| Formula | System | Functional | Remark | Result |
|---|---|---|---|---|
| O_i near the o-Hf0.5Zr0.5O2(100)/a-SiO2 interface | 0.4 Å into the orthorhombic Hf0.5Zr0.5O2 from interface 1, bonded to 1 Hf + 2 O at charge +2, bonded to 1 Hf + 1 Si + 1 Zr at charge -2 | TASK | one site in one model; a metastable level in HSE06; the defect moves or rebonds away from this site; the same calculation in HSE06 missed its lab check | transition level above valence band of orthorhombic Hf0.5Zr0.5O2 (+2/0) 0.46 eV; transition level above valence band of orthorhombic Hf0.5Zr0.5O2 (0/-1) 1.68 eV; transition level above valence band of orthorhombic Hf0.5Zr0.5O2 (-1/-2) 0.60 eV |
| V_O near the orthorhombic Hf0.5Zr0.5O2(100)/amorphous Al2O3 interface | 5.9 Å from interface 1 on the o-Hf0.5Zr0.5O2 side, site with 1 Hf and 2 Zr neighbours | r2SCAN | one site in one model; the defect moves or rebonds away from this site; the same calculation in HSE06 missed its lab check | transition level above valence band of orthorhombic Hf0.5Zr0.5O2 (+2/0) 3.71 eV |